hydroxylated cubic bixbyite Y2O3(111) (3.1 bridging OH/nm²), surface Y atom (bonded to 5 O, and to O of the adsorbate; 1.5 Å below the adsorbate-free surface's top heavy atom) beside reacted EtOH (split into C2H5O (on Y) and H (on O)), θ = 0.52 nm⁻² by HSE06 ΔSCF on r2SCAN+rVV10 geometries (remark: its lab check passed, but had no case like this; its calibration, in a metal, may not carry over; other products may be lower; less sure for a transition metal in a compound) => binding energy E_b of the yttrium 3d5/2 level with respect to the vacuum level of the surface without adsorbates (calibrated to one measured line) 160.21 eV